MoNa2O4 [Fddd], vanadium on the Mo site, 1 in every 4 substituted by r²SCAN+rVV10 => total spin moment ms of the cell 1 μB, maximum site-projected spin moment 0.239 μB
MgCu2SiS3Se [Cm], Br substituting for S (site 2 of 2), 1 in 12 by r2SCAN => total spin moment ms of the cell 1 μB, maximum site-projected spin moment 0.267 μB
rocksalt SeSn [Fm-3m], Mn on the Sn site (Mn(Sn)), 1 in every 16 substituted by PBEsol => total spin moment ms of the cell 5 μB, maximum site-projected spin moment 4.088 μB
K3ReH6 [Fm-3m], Rb substituting for K (6-fold site), 1 in 12 by LAK => total spin moment ms of the cell 8 μB, maximum site-projected spin moment 2.121 μB
bandylite (BClCuH4O4), Ge on the B site (Ge(B)), 1 in every 4 substituted by r²SCAN+D3(BJ) => total spin moment ms of the cell 3 μB, maximum site-projected spin moment 0.593 μB
O9Sc4Sr3 [R3], Sn on the Sc site (Sn(Sc)) (site 2 of 4), 1 in every 8 substituted by r²SCAN+D3(BJ) (remark: doubtful: the moment doesn't fit the electron count, so bands are partly filled on this k-mesh) => total spin moment ms of the cell 0.875 μB, maximum site-projected spin moment 0.160 μB
Na3LiI4 [Cmmm], Pb substituting for Na (site 2 of 2), 1 in 12 by r2SCAN => total spin moment ms of the cell 1 μB
Ag2Ga2SeTe3 [C2], Sb substituting for Te (site 2 of 2), 1 in 12 by optB86b-vdW (remark: doubtful) => total spin moment ms of the cell 0.354 μB, maximum site-projected spin moment 0.064 μB